bare TiN(100) surface, reaction [C4H9S]* + SiH3(NSi2H6) → NSi2H6* + [C4H9S]SiH3 at a full inhibitor layer of butanethiol (bound by BuSH → C4H9S* + ½ H2; 5.6 per nm²), less one molecule per cell,, slab cell with a surface area of 1.78 nm²
functional: r²SCAN+rVV10
remark: an unconfirmed saddle; other bonds change too; the reference layer relaxed to a lower form
Bader charge of the reacting Ti atom at the transition state: 1.93 e
Bader charge of the reacting S atom at the transition state: -0.64 e
Bader charge of the reacting Si atom at the transition state: 2.81 e
Bader charge of the reacting N atom at the transition state: -2.35 e